Simulation summary

Crystal  System  Functional  Remark  F binding energy relative to interstitial F 5.1 Å into a-InGaZnO4, positive if bound, EF at the VBM of a-InGaZnO4 [eV]  Binding energy of F relative to interstitial F at 5.1 Å into the amorphous InGaZnO4, positive for bound, EF at the a-InGaZnO4 midgap [eV]  F binding energy relative to interstitial F 5.1 Å into a-InGaZnO4, positive if bound, EF at the CBM of a-InGaZnO4 [eV]
N replacing O, plus added F, near the interface of an amorphous SiO2 layer on amorphous InGaZnO4  3.0 angstroms inside the InGaZnO4 (amorphous) from interface 1  r2SCAN meta-GGA  one site in one model; includes a wider rearrangement of the stack; an unsure charge correction; its depth differs with its charge; not checked against measurements  1.11  1.11  0.41